According to PET-OMat-S (machine-learned potential), ZrBa2Te4 [I4/mmm, No. 139] (-1.6% biaxial strain in the (001) plane) has an elastic strain energy of 4.232 meV/atom and a mean in-plane stress σ∥ (positive = tensile) of -1.113 GPa.

According to MACE-MPA-0 (machine-learned potential), SnNiLa2O6 [P2_1/c, No. 14] (+1.5% biaxial strain in the (001) plane) has an elastic strain energy of 3.776 meV/atom and a mean in-plane stress σ∥ (positive = tensile) of 3.002 GPa.

At the GGA-PBEsol level, wurtzite zinc selenide (+1.5% biaxial strain in the (0001) plane) shows an elastic strain energy of 3.711 meV/atom and a mean in-plane stress σ∥ (positive = tensile) of 1.873 GPa.

According to rigid-ion Morse (force field), Zr2SrBaO6 [Pmm2, No. 25] (-2% uniaxial strain along [100]) (remark: doubtful) has an elastic strain energy of 7.164 meV/atom and a σ (uniaxial, tension positive) of -8.175 GPa.

According to PET-OMat-S (machine-learned potential), LuSbAs [C2, No. 5] (+3% uniaxial strain along [010], other dimensions held) has an elastic strain energy of 9.554 meV/atom and a σ (uniaxial, tension positive) of 4.002 GPa.

According to RPBE, Ga2AlInN3P [Pm, No. 6] (-3% biaxial strain in the (001) plane, other dimensions held) has an elastic strain energy of 26.23 meV/atom and a mean in-plane stress σ∥ (positive = tensile) of -9.804 GPa.

At the MACE-MPA-0 (machine-learned potential) level, TaNbCo4 [R-3m] (+4.5% biaxial strain in the (0001) plane, other dimensions held) shows an elastic strain energy of 74.64 meV/atom and a mean in-plane stress σ∥ (positive = tensile) of 18.75 GPa.

At the LDA level, Cu3BaO4 [Cmmm, No. 65] (+3% biaxial strain in the (001) plane, other dimensions held) (remark: doubtful) shows an elastic strain energy of 30.83 meV/atom.

According to LDA, HfNF [F-43m, No. 216] (-3.6% uniaxial strain along [111]) has an elastic strain energy of 8.185 meV/atom and a σ (uniaxial, tension positive) of -6.657 GPa.

At the GGA-PBE level, CuInSe2 (copper indium diselenide) [Pmn2_1, No. 31] (+1% biaxial strain in the (010) plane) shows an elastic strain energy of 1.329 meV/atom and a mean in-plane stress σ∥ (positive = tensile) of 0.880 GPa.

At the PET-MAD-S 1.6 (machine-learned potential) level, Ge3Si3N8 [Pm, No. 6] (-2.25% uniaxial strain along [010]) shows an elastic strain energy of 8.164 meV/atom and a σ (uniaxial, tension positive) of -10.49 GPa.

According to GGA-PBEsol, Si3C2Ge [Pmm2] (+1.6% biaxial strain in the (010) plane) (remark: doubtful: the k-mesh, or the interpolation on it, may be too coarse) has an elastic strain energy of 5.812 meV/atom and a mean in-plane stress σ∥ (positive = tensile) of 4.212 GPa.

At the MACE-MPA-0+D3(BJ) (machine-learned potential) level, aktashite (Hg3Cu6As4S12) (+3% uniaxial strain along [0001]) shows an elastic strain energy of 3.999 meV/atom and a σ (uniaxial, tension positive) of 2.143 GPa.

According to GGA-PBEsol, orthorhombic lanthanum scandate [Pnma, No. 62] (+1.5% uniaxial strain along [001]) has an elastic strain energy of 1.916 meV/atom and a σ (uniaxial, tension positive) of 3.197 GPa.

At the CHGNet 0.3.0 (machine-learned potential) level, Hf3Si3N8 [R3, No. 146] (+0.5% uniaxial strain along [1-100]) shows an elastic strain energy of 0.211 meV/atom and a σ (uniaxial, tension positive) of 1.080 GPa.

According to MACE-MPA-0+D3(BJ) (machine-learned potential), Al4ZnMgO8 [F-43m, No. 216] (+3.6% biaxial strain in the (001) plane) has an elastic strain energy of 18.49 meV/atom and a mean in-plane stress σ∥ (positive = tensile) of 8.181 GPa.

At the PET-OMAD-S (machine-learned potential) level, TiZrBa2O6 [Amm2, No. 38] (+3% biaxial strain in the (001) plane) shows an elastic strain energy of 21.36 meV/atom and a mean in-plane stress σ∥ (positive = tensile) of 7.862 GPa.

At the SevenNet-0 (machine-learned potential) level, Ir2Se3 [Pbcn] (+3% biaxial strain in the (001) plane, other dimensions held) shows an elastic strain energy of 32.67 meV/atom and a mean in-plane stress σ∥ (positive = tensile) of 8.713 GPa.

At the GGA-PBE level, Sn2GeSi3N8 [Pm, No. 6] (-1% biaxial strain in the (010) plane) shows an elastic strain energy of 2.819 meV/atom and a mean in-plane stress σ∥ (positive = tensile) of -3.386 GPa.

According to GGA-PBE, GaInTe2 [I222, No. 23] (-1% biaxial strain in the (010) plane) has an elastic strain energy of 1.022 meV/atom and a mean in-plane stress σ∥ (positive = tensile) of -0.466 GPa.

At the MACE-MPA-0 (machine-learned potential) level, InS (indium monosulfide) [Pnnm, No. 58] (+1.5% shear strain between [100] and [001]) (remark: doubtful: it relaxed to a cell whose proportions differ from the given one's by over 8%) shows an elastic strain energy of 0.211 meV/atom and a shearing stress of 0.182 GPa.

At the GGA-PBE level, K6Si2O7 [P2_1/c, No. 14] (+4.5% biaxial strain in the (100) plane) shows an elastic strain energy of 15.27 meV/atom and a mean in-plane stress σ∥ (positive = tensile) of 3.042 GPa.

According to PET-MAD-S 1.6 (machine-learned potential), TaScP2 [P-3m1, No. 164] (+1% biaxial strain in the (0001) plane) has an elastic strain energy of 2.343 meV/atom and a mean in-plane stress σ∥ (positive = tensile) of 2.150 GPa.

According to MACE-MPA-0 (machine-learned potential), W4GeSi7 [Pm, No. 6] (+1.6% biaxial strain in the (001) plane, other dimensions held) has an elastic strain energy of 15.01 meV/atom and a mean in-plane stress σ∥ (positive = tensile) of 10.44 GPa.